| Compound | System | Method | Remark | Result |
|---|---|---|---|---|
| P63/mmc MoTe2(0001) on C2/m MgV2O6(201) | - | r²SCAN+rVV10 | - | work of separation 0.31 J/m²; shortest distance across 3.04 Å; interface dipole -1.25 eV |
| tetragonal Sr2Nb5O9(001)/orthorhombic Zn2SnO4(010) [spinel (110)] stack | - | r²SCAN+rVV10 | this method failed a lab check: work of separation | work of separation 2.34 J/m² |
| rhombohedral Al2O3(0001)/1L-InSe stack | - | r²SCAN+rVV10 | this method missed its lab check | electronic permittivity of the film along the normal 3.09 |
| rhombohedral Sb(0001)/cubic Rb2PbCl6(111) stack | - | r²SCAN+rVV10 | this method failed a lab check: work of separation | work of separation 0.61 J/m² |
| hexagonal WC(10-10)/CsCl-type TlCl(110) stack | - | r²SCAN+rVV10 with HSE06 band edges | this method failed a lab check: a barrier's change between two metals on one substrate | electron barrier 1.56 eV; hole barrier 0.71 eV |
| Tl3Ir in contact with amorphous Al2O3 | - | r2SCAN | a learned potential made the glass; this method failed a lab check: effective work function on HfO₂ | effective work function 3.714 eV |
| CuNi in contact with amorphous SiO2 | - | r2SCAN | a learned potential made the glass | effective work function 4.179 eV; work function of the parted electrode 4.531 eV; unrelaxed work of separation 0.467 J/m² |
| amorphous MgSiO3 on GaN | - | r²SCAN with hybrid band edges | a learned potential made the glass | hole barrier 1.794 eV |
| hexagonal Pt2B(10-10)/cubic ScSe(100) stack | - | r²SCAN+rVV10 | - | work of separation 2.38 J/m²; shortest distance across 2.51 Å; contact potential 2.27 eV |
| tetragonal NbPd3(112)/hexagonal WS2(0001) stack | - | r²SCAN+rVV10 | - | shortest distance across 2.49 Å; interface dipole 0.28 eV |
| tetragonal CdZnTe2(112) [zincblende (110)] on top of C-type Dy2O3(110) | - | r²SCAN+rVV10 with HSE06 band edges | 4f levels left out | valence offset (film less substrate) 2.23 eV; conduction offset (film less substrate) -1.73 eV |
| largely disordered VZr in contact with amorphous ZrO2, with 4.5 interfacial O atoms per nm² | - | r2SCAN | a learned potential made the glass | work function of the parted electrode 3.656 eV |
| Ga2AsP(110) covered by Nb3Au | - | r²SCAN with HSE06 band edges | this method failed its lab check | electron barrier 0.92 eV; hole barrier 0.88 eV |
| Ba3Ti on amorphous HfSiO4 | - | r2SCAN | a learned potential made the glass | work function of the parted electrode 2.303 eV |
| germanium replacing silicon at the interface of C54 TiSi2(111) on Si(001) | 1.12 x 10^14 cm^-2 | HSE06 | an idealized interface; the same calculation in r2SCAN failed its lab check | electron barrier 0.48 eV; hole barrier 0.67 eV |
| amorphous B0.9Si0.1O1.55 on 4H-SiC | - | r2SCAN | a learned potential made the glass | insulator density 1.567 g/cm³; insulator's optical permittivity 1.916 |